Computed values

DyCuOSe [#129]
functional: r²SCAN
shear modulus: 41 GPa
Young's modulus: 108 GPa

TaRu2 [Pnma]
functional: r2SCAN+rVV10
shear modulus: 123 GPa
Young's modulus: 323 GPa